Compound & Space group & Method & Remark & Energy of mixing ΔE$_{mix}$ (reference states: Sr$_3$Zr$_2$Nb$_2$O$_{12}$ and Ba$_3$Zr$_2$Nb$_2$O$_{12}$, both in space group R-3m) [meV atom⁻¹] \\
\hline
Ba2SrZr2Nb2O12 & R-3m & PBEsol & doubtful: the cell and its end members may not have kept one structure & -1.564 \\